First-principles data

## Ga3LiNa2S3Se3 (space group P31m), ordering with P31m symmetry, 33% of pairs unlike
PBE+D3 results
remark: doubtful: it includes the strain energy of another functional's geometry
energy relative to the P31m order with 67% unlike pairs: -5.905 meV/atom